Calculated properties

r2SCAN+rVV10 gives Bi$_{12}$LaRu$_4$ [Im-3] a minimum Ru–Bi interatomic distance of 2.70 angstrom and a minimum La–Bi interatomic distance of 3.60 angstrom.